Q: What does r2SCAN give for SrEu₂BN₃ (P4/mmm)?
A: The modulus of rigidity (G) is 38 GPa and the Young's modulus is 98 GPa.

Task: estimate the r2SCAN+rVV10 result for LiZr3Te6 (R-3).
Answer: theoretical VBM–CBM gap 0.00 eV

Q: What does r2SCAN give for Sm₇Hg₆Si₂ (I4/mmm)?
A: The mass per unit volume is 9.70 g/cc, the decomposition energy (negative if stable) is 155 meV per atom and the D(EF) is 0.68 per eV per atom.

Q: What does PBE give for Ta₂MoRh (Fm-3m)?
A: The atomic volume is 16.5 Å³ per atom.

Task: estimate the r2SCAN result for PaIr₂Ga (P6₃/mmc).
Answer: mass per unit volume 15.70 g/cc, decomposition energy (negative if stable) 31 meV per atom, atomization energy per atom 6.69 eV/atom and D(EF) 0.54 per eV per atom

Task: estimate the PBE0 result for Cs₂LiAlF₆ (Fm-3m).
Answer: atomic volume 15.5 Å³ per atom

Task: estimate the r2SCAN+U+rVV10 result for Fe₂PdBr₈ (C2/m).
Answer: site magnetic moment (max.) 3.83 μ_B, Js 0.00 T and energy of the lowest non-ferromagnetic order relative to the ferromagnetic state -13 meV per magnetic atom

Task: estimate the PBE result for C49 TiGe₂.
Answer: ΔHf -0.41 eV/atom

Q: What does r2SCAN+U, with Eu³⁺ and U = 5 eV give for La2EuO3I3 (Pmmn) (U: 5, valence: 3)?
A: The r2SCAN+U energy of the highest occupied 4f state is -5.1 eV and the bottom of the unoccupied 4f states (r2SCAN+U) is 0.7 eV.

Task: estimate the r2SCAN result for U₄FeSi₃ (Pm).
Answer: mass per unit volume 10.72 g/cc, atomization energy per atom 5.28 eV/atom and D(EF) 1.41 per eV per atom

Q: What does r2SCAN with spin-orbit coupling in second variation give for FeCo2Ir2 (P63/mmc)?
A: The orbital contribution μL to the moment of the most magnetic atom in r²SCAN is 0.095 μ_B.

Task: estimate the HSE06 result for K₂Be₂GeSe (Imm2).
Answer: theoretical VBM–CBM gap 0.87 eV

Q: What does r2SCAN give for Li2SiS3 (Cmc21)?
A: The mass per unit volume is 1.95 g/cc, the decomposition energy (negative if stable) is -10 meV per atom and the atomization energy per atom is 3.99 eV/atom.
Experimentally, it has a density of 1.97 g/cm³ (equilibrium orthorhombic, calculated from lattice parameters).

Q: What does r2SCAN give for TmTaO₄ (P2/c)?
A: The mass per unit volume is 9.62 g/cc and the decomposition energy (negative if stable) is -65 meV per atom.

Task: estimate the r2SCAN result for GdOs₄GeSi (Cmmm).
Answer: atomic volume 16.0 Å³ per atom

Task: estimate the PBE result for ScVB₄ (Cmmm).
Answer: mass per unit volume 4.18 g/cc, decomposition energy (negative if stable) 47 meV per atom, atomization energy per atom 6.50 eV/atom and D(EF) 0.14 per eV per atom